With r²SCAN, we obtain for an O vacancy near the interface of amorphous HfO2 on amorphous In3GaZn2O8 (5.5 Å into the amorphous HfO2 from interface 2, at a site bonded to 3 Hf, Fermi level at the VBM of amorphous In3GaZn2O8, against O2 molecules) (remark: one site in one model; not converged with the cell's size; a lower structure may be missing; not checked against measurements) a formation energy (q = +2) of 0.09 eV.